Computed values

An interstitial nitrogen atom (N_i) in ordered In0.875Al0.125As (F-43m, cubic) was studied in the study of a defect (r²SCAN+rVV10, against HSE06's band edges, with one trapped carrier's self-interaction removed), where its defect formation energy at mid-gap under the most favorable growth conditions equals 4.19 eV and its interstitial E_f at EF = Eg/2 (elemental chemical potential) equals 2.05 eV.